Computed values

Hf2S (space group P63/mmc), O substituting for S, 1 in 8 by SevenNet-l3i5 (machine-learned potential) => ΔE_sub -0.30 eV